Simulation summary

Within DD-PBE0 on HSE06 geometries, Re_Si in β-Si3N4 (charge 0, spin 1/2, about Cs symmetry, nucleus: Re with 5 N at 1.89 to 2.58 Å, part of the defect and with the most spin) (remark: transition-metal guests' couplings missed their lab check; the orbital term is left out, and may be large) is found to have an anisotropic ¹⁸⁷Re hyperfine constant b (A∥ = a + 2b) of -223 MHz.

Re_Si in 4H-SiC (4H polytype, charge +2, spin 1/2, on the quasi-cubic site of Si, about C1 symmetry, nucleus: Re with 4 C at 1.94 to 1.95 Å, part of the defect and with the most spin) was studied in r2SCAN on HSE06 geometries (remark: transition-metal guests' couplings missed their lab check; the orbital term is left out, and may be large), where its anisotropic ¹⁸⁷Re hyperfine constant b (A∥ = a + 2b) equals -135 MHz.